| compound | space group | theory | volume [Å³/atom] |
|---|---|---|---|
| AlNi3B | P63/mmc | r²SCAN | 10.3 |
| Ga9Fe2 | P21/c | r²SCAN | 15.7 |
| TmFrO2 | P63/mmc | r²SCAN | 18.5 |
| Al3NiCo2Zr3 | P-62m | r²SCAN | 15.7 |
| EuSr3N2I2 | P3m1 | r2SCAN+rVV10 | 26.0 |
| Ni9SiSb2 | P4/mmm | r²SCAN | 11.8 |
| Y8Ge3SbTe4 | R-3m | r2SCAN+rVV10 | 27.9 |
| BiSn4La3 | I4/mcm | r²SCAN | 30.5 |